DFT results

Task: estimate the r²SCAN result for H2 Li1 Pt1 (space group R-3m).
Answer: density ρ 9.83 g/cc, signed distance to the hull of all other phases (positive above) 67 meV atom⁻¹, E_coh per atom 3.37 eV per atom and density of states at the Fermi level 0.13 per eV per atom

Q: What does r²SCAN give for BaBeS2 (space group I-42d)?
A: The density ρ is 3.97 g/cc, the signed distance to the hull of all other phases (positive above) is 133 meV atom⁻¹ and the E_coh per atom is 4.63 eV per atom.

Q: What does GGA-PBE give for Pa2 Zn1 (space group I4/mcm)?
A: The density ρ is 12.83 g/cc, the signed distance to the hull of all other phases (positive above) is 79 meV atom⁻¹, the E_coh per atom is 4.97 eV per atom and the density of states at the Fermi level is 2.12 per eV per atom.

Task: estimate the r²SCAN result for Pd4 Si1 Te1 (space group P4/mmm).
Answer: density ρ 9.07 g/cc, signed distance to the hull of all other phases (positive above) 89 meV atom⁻¹, E_coh per atom 4.34 eV per atom and density of states at the Fermi level 0.51 per eV per atom

Task: estimate the r2SCAN+rVV10 result for Br5 N1 Na2 O1 Ru1 (space group Pmn2₁).
Answer: density ρ 3.73 g/cc, signed distance to the hull of all other phases (positive above) 67 meV atom⁻¹ and E_coh per atom 3.34 eV per atom

Task: estimate the r²SCAN result for H4 Ir2 La1 Y1 (space group Amm2).
Answer: density ρ 9.74 g/cc, signed distance to the hull of all other phases (positive above) 36 meV atom⁻¹, E_coh per atom 4.67 eV per atom and density of states at the Fermi level 0.11 per eV per atom

Task: estimate the r²SCAN result for Al3 Ca2 Zn1 (space group R-3m).
Answer: density ρ 3.03 g/cc, signed distance to the hull of all other phases (positive above) 12 meV atom⁻¹, E_coh per atom 3.08 eV per atom and density of states at the Fermi level 0.49 per eV per atom

Q: What does r2SCAN+rVV10 give for As1 I1 Se1 (space group P2₁2₁2₁)?
A: The density ρ is 5.21 g/cc, the signed distance to the hull of all other phases (positive above) is 8 meV atom⁻¹ and the E_coh per atom is 2.58 eV per atom.

Task: estimate the r²SCAN result for In2 Sn2 Sr1 (space group C2/m).
Answer: density ρ 6.28 g/cc, signed distance to the hull of all other phases (positive above) 107 meV atom⁻¹, E_coh per atom 2.90 eV per atom and density of states at the Fermi level 0.43 per eV per atom

Q: What does r²SCAN give for Li1 Sc1 Se2 (space group P4/mmm)?
A: The density ρ is 4.34 g/cc and the E_coh per atom is 4.38 eV per atom.

Q: What does r2SCAN+D4 give for Te3 Zr1 (space group Pmmn)?
A: The density ρ is 6.50 g/cc, the signed distance to the hull of all other phases (positive above) is -5 meV atom⁻¹ and the density of states at the Fermi level is 0.30 per eV per atom.
When Te3 Zr1 (P21/m) is measured, the density is 6970 kg/m³.

Task: estimate the r²SCAN result for TlTa2Se4 (space group Imm2).
Answer: density ρ 8.21 g/cc, E_coh per atom 4.90 eV per atom and density of states at the Fermi level 0.37 per eV per atom

Q: What does r²SCAN give for Au2 Pd1 (space group Immm)?
A: The density ρ is 16.60 g/cc, the signed distance to the hull of all other phases (positive above) is 3 meV atom⁻¹ and the density of states at the Fermi level is 0.31 per eV per atom.

Task: estimate the r²SCAN result for Bi1 O6 Sr2 V1 (space group Cmc2₁).
Answer: density ρ 5.33 g/cc, signed distance to the hull of all other phases (positive above) -1 meV atom⁻¹ and E_coh per atom 5.44 eV per atom

Task: estimate the r²SCAN result for LaZn2Tl2 (space group I4/mmm).
Answer: density ρ 9.51 g/cc, signed distance to the hull of all other phases (positive above) 61 meV atom⁻¹ and density of states at the Fermi level 0.39 per eV per atom

Q: What does GGA-PBEsol give for Al3 Re2 Si1 (space group P4mm)?
A: The density ρ is 9.63 g/cc and the density of states at the Fermi level is 0.93 per eV per atom.

Q: What does r2SCAN+rVV10 give for Na3 S1 Se3 V1 (space group R3c)?
A: The density ρ is 3.42 g/cc, the signed distance to the hull of all other phases (positive above) is 3 meV atom⁻¹ and the E_coh per atom is 3.56 eV per atom.

Task: estimate the r2SCAN+rVV10 result for Cl7 Cs3 Sn2 (space group I4/mmm).
Answer: density ρ 3.45 g/cc, signed distance to the hull of all other phases (positive above) 26 meV atom⁻¹ and E_coh per atom 3.34 eV per atom

Q: What does r2SCAN+rVV10 give for Na2 Se2 Zn1 (space group Ibam)?
A: The density ρ is 3.87 g/cc, the signed distance to the hull of all other phases (positive above) is 8 meV atom⁻¹ and the E_coh per atom is 2.97 eV per atom.

Q: What does r2SCAN+rVV10 give for Au1 Li2 Sb1 (space group R3m)?
A: The density ρ is 7.06 g/cc, the signed distance to the hull of all other phases (positive above) is 33 meV atom⁻¹, the E_coh per atom is 2.99 eV per atom and the density of states at the Fermi level is 0.02 per eV per atom.

Task: estimate the r²SCAN result for Li1 O4 Re1 (space group C2/m).
Answer: density ρ 5.21 g/cc, signed distance to the hull of all other phases (positive above) 11 meV atom⁻¹ and E_coh per atom 5.40 eV per atom
In the lab, Li1 O4 Re1 (P-1) shows a density of 4.81 g/cm³.

Q: What does r²SCAN give for O5 Ta2 (space group Cmmm)?
A: The density ρ is 7.60 g/cc, the signed distance to the hull of all other phases (positive above) is 14 meV atom⁻¹ and the E_coh per atom is 7.38 eV per atom.
As measured, O5 Ta2 (phase not stated) has a density of 7.93 g/cm³ (298 K) and a cohesive energy of 7.16 eV per atom (atomization enthalpy at 298 K, from measured heats, thermochemical cycle).

Task: estimate the GGA-PBEsol result for Ge1 Sc1 Zr1 (space group P4/nmm).
Answer: density ρ 5.96 g/cc and density of states at the Fermi level 0.63 per eV per atom

Q: What does GGA-PBEsol give for YRh2 (space group Fd-3m)?
A: The density ρ is 9.49 g/cc and the density of states at the Fermi level is 0.49 per eV per atom.